DFT-r2SCAN run on nitrogen as an impurity at the asymmetrical 52.2° (3 -4 0)//(2 -11 10) boundary (Σ = 75) in b.c.c. molybdenum, lowest configuration found in the search, areal density 5.37 solute atoms/nm² (remark: not checked against measurements) finished: mean segregation energy per solute atom from the most favorable site in bulk Mo, negative if bound = -1.91 eV